Simulation summary

Calculations on P on the Sb site in cubic ordered AlSb0.125As0.875 in F-43m (alloy with an ordered atomic arrangement) with HSE06 yield a distance from the P atom to its nearest neighbour, Al (charge 0) of 2.39 Å and a displacement of the P atom from the lattice site (charge 0) of 0.00 Å.

Calculations on AlSb (space group F-43m) doped with Se to 1.1×10²¹ cm⁻³ (6.25% substitution of Sb) (periodic dopant array, charge state q = 0, cell fixed to the undoped r2SCAN+rVV10 lattice, no SOC) with TASK on r2SCAN geometries (remark: not checked against measurements; the sampled k-points may miss some valleys) yield a Fermi level above the conduction band edge (undoped host with as many electrons in jellium) of 0.312 eV.

With DD-r2SCAN, we obtain for the complex formed by a substitutional Se dopant and a substitutional Pt dopant in diamond cubic Si in Fd-3m (spin-polarized, total moment 1 μB at charge state +1 and 2 μB at charge state 0) (remark: the spin is unsure; such barriers missed their lab check, and real ones can be far lower) a Marcus capture barrier (electron capture at charge +1) of 0.25 eV and a Marcus capture barrier (hole capture at charge 0) of 0.61 eV.

With r2SCAN, we obtain for an added helium atom in amorphous Ta36Si14N50 (in one cell, at the highest saddle of the easiest endless path, with nearby atoms Ta 1.88, N 1.96, N 1.97, N 1.99, N 2.16, Ta 2.29, Ta 2.41 Å away, without zero-point energy) (remark: not checked against measurements; a cell of the glass isn't fully settled; the settled glass's own saddles weren't calculated, which makes the barrier unsure; for H in metallic glasses such barriers are mostly above the measured ones; a learned potential made the glass) an activation energy of permeation (per atom, from He gas) of 3.50 eV and an activation energy of diffusion of 2.92 eV.

With HSE06, we obtain for La on Ca's site next to a vacancy of F in CaF2 in Fm-3m (in its lowest form at each charge) (remark: the supercell may bias an open shell's anisotropy; not checked against measurements) a slope of the formation energy with tensile biaxial strain in the (001) plane (charge +1, Fermi level at the valence band top) of -76 meV/%, a slope of the formation energy with tensile strain under uniaxial stress along [110] (charge +1, Fermi level at the valence band top, minimum over orientations) of -24 meV/% and a slope of the formation energy with tensile strain under uniaxial stress along [110] (charge +1, Fermi level at the valence band top, maximum over orientations) of -16 meV/%.

With a mean-field microkinetic model on RPBE//rev-vdW-DF2 (worse than guessing on published processes), we obtain for thermal ALD of ZrAl3 on Al-terminated D0_23-ZrAl3(110) using ZrF4 and Al(C2H5)3 dosed in that order (doses: 10 Pa for 2 s then 100 Pa for 10 s, with 5 s purges) (remark: this model missed its lab check; no growth of ZrAl3; that may be false, as this functional puts deposition too far uphill; not yet steady) a net Al growth per cycle (100 °C) of -0.012 atoms/nm² and a net Zr growth per cycle (100 °C) of 0.00 atoms/nm².

Calculations on an In atom (bonded to 5 O; 2.80 Å from the defect) at interstitial H (charge -1; as a hydroxyl; nearest metals Zn at 2.5 Å, Zn at 2.6 Å, In at 2.7 Å, In at 2.7 Å and In at 2.8 Å) in amorphous oxide of In and Zn in the atomic ratio 5:1 with r2SCAN (remark: such values missed their lab check, which had only other elements; a learned potential made the glass; it may ionize in a larger cell; metals trap two of the electrons, and in HSE06 such forms are almost never as stable as charge +1) yield a quadrupole coupling C_Q of ¹¹⁵In of -304 MHz and a field-gradient asymmetry η of 0.82.

Calculations on an O-site vacancy in hexagonal GeO2 (spin-polarized, total moment 0 μB at charge state +2 and 1 μB at charge state +1) with r2SCAN (remark: one charge is never the lowest (negative U); such values missed their lab check) yield a relaxation energy (charge +2, from the geometry of charge +1) of 2.06 eV.

With HSE06, we obtain for Sc on Ti's site in anatase TiO2 in I41/amd (charge 0, spin 1/2, about C2v symmetry, nucleus: Sc with 6 O at 2.03 to 2.24 Å, part of the defect, 2.24 Å from the atom with the most spin) (remark: transition-metal guests' couplings missed their lab check; a lower, rearranged state exists) an isotropic ⁴⁵Sc hyperfine coupling a of -9.73 MHz and an axial ⁴⁵Sc hyperfine coupling b (A∥ = a + 2b) of -0.26 MHz.

With optB88-vdW//rev-vdW-DF2, we obtain for the reaction AlI3* + CuCl* → AlClI3* + Cu* on Al/Cu-terminated θ-CuAl2(101) (remark: this method puts whole depositions too far uphill) a reaction energy (each species adsorbed separately) of 0.42 eV.

With r2SCAN, we obtain for an In atom (with a share of the trapped electrons; neighbours O at 2.15, 2.23, 2.23 and 2.33 Å; nearest metal Zn at 2.97 Å; 1.74 Å from the defect) at an O vacancy (charge 0; the missing O was bonded to 1 In, 1 Ga and 2 Zn; nearest metals In at 1.7 Å, Zn at 1.9 Å, Zn at 2.2 Å, Ga at 2.6 Å and In at 3.6 Å) in a-InGaZnO (In:Ga:Zn = 3:2:1) (remark: such values missed their lab check, which had only other elements; a learned potential made the glass; includes a lasting rearrangement of the glass) a quadrupole coupling C_Q of ¹¹⁵In of -181 MHz and a field-gradient asymmetry η of 0.20.

Calculations on the complex formed by an O-site vacancy and Lu on the Hf site in monoclinic HfO2 in P21/c (O site with 3 Hf ligands, mean bond length 2.08 Å, net spin moment 0 μB when the charge is -1 and 1 μB when it is -2) with r2SCAN (remark: the pair isn't bound at some charges; one charge would lose its carrier to a band; from an extrapolated curve; such values missed their lab check) yield a relaxation energy (charge -2, from the geometry of charge -1) of 0.61 eV and a Huang Rhys factor (charge -2, from the geometry of charge -1) of 15.